formula & space group & case & method & remark & result \\
\hline
a-InGaO (In:Ga = 1:2) & - & O atom (bonded to 1 In and 2 Ga; 3.40 Å from the defect) at an O vacancy with one H 3.6 Å away (charge -1; as H on metal; the missing O was bonded to 1 In and 2 Ga; the metals nearest to the vacant site are In at 1.5 Å, Ga at 1.7 Å, In at 2.5 Å, Ga at 3.0 Å and Ga at 3.3 Å) & HSE06 on r2SCAN geometries & such values missed their lab check; a learned potential made the glass; metals trap two of the electrons, and in HSE06 such forms are almost never as stable as charge +1 & ¹⁷O NMR quadrupolar coupling parameter C_Q 6.14 MHz \\
monoclinic hafnium(IV) oxide & P2$_1$/c & complex of N incorporated on the O sublattice and N incorporated on the O sublattice, O sites with 4 Hf ligands, mean bond length 2.20 Å, and 4 Hf ligands, mean bond length 2.20 Å, net spin moment 1 μB when the charge is -1 and 0 μB when it is -2, metastable geometry at charge -2 & r2SCAN & one charge is never the lowest (negative U); the pair isn't bound at some charges; the host also self-traps holes; such energies were too low in their lab check & E$_{em}$ for hole capture at q = -2 (vertical, if radiative) 0.50 eV; optical ionization energy (vertical) for hole detrapping from charge -1 2.39 eV \\
zinc-blende SiGe & - & complex of B incorporated on the Ge sublattice and Sb incorporated on the Si sublattice, an ordered alloy, charge 0, atom: B with 3 Si at 2.08 Å and 1 Sb at 2.33 Å, part of the defect & HSE06 ΔSCF on r2SCAN geometries & such values missed their lab check, which had only other elements; one k-point can split like atoms by about 0.3 eV & ΔE$_B$(B 1s) relative to B_Ge (q = -1) 0.65 eV \\
reactant complex of the gas-phase oxidative addition Ir(EtCp)(CO) + SiH2Cl2 → Ir(SiH2Cl)(EtCp)Cl(CO) & - & triplet state & r2SCAN-D4//ωB97X-D3(BJ) & not checked against measurements; strong spin-orbit coupling is left out & ΔH(298 K) relative to separated reactants -31.5 kJ mol⁻¹ \\
one H2O molecule on free-standing graphene with a four-atom hole (one C and its three neighbours) & - & - & HSE06-D3(BJ) on r2SCAN+rVV10 geometries & r2SCAN+rVV10 missed its lab check on the few such cases measured; assumes that the spin changes freely; partly strain, at r2SCAN+rVV10's lattice constant & energy difference between the permeation transition state and the physisorbed state 3.03 eV \\
amorphous Al3O3N & - & reaction Al-O + HBr → Al-Br + H-O of one molecule with one Al-O bond, at one 1.79 Å bond picked as typical, with the attacked Al bonded to 2 O and 2 N, and the leaving O to 3 Al at angles of 119° and 139° to the bond & PBE0-D3(BJ) on r2SCAN+rVV10 geometries & a learned potential made the glass; the molecule falls apart with no barrier & calculated supercell band gap at Γ in the product state 5.30 eV \\
dissociation of NbBr$_5$* into NbBr$_4$* and Br* on the Si-terminated NbSi$_2$(10$\bar{1}$2) surface precovered with 13.7 Si atoms/nm² & - & surface cell area 1.53 nm² & rev-vdW-DF2 & this method missed its lab check on clean surfaces' barriers; the layer has a lower arrangement that the search missed; the barrier may be too high, as the path starts above the reactants' lowest state; the surface itself rearranges & E$_{TS}$ − E(gas-phase reactant) -1.33 eV \\
one He atom on free-standing 1H-MoSe$_2$ monolayer containing one O_Se substitution in the upper Se sublayer & - & - & rev-vdW-DF2 on r2SCAN+rVV10 geometries & r2SCAN+rVV10 missed its lab check on the few such cases measured & upper-side physisorption energy E$_{ads}$, negative for binding -0.032 eV \\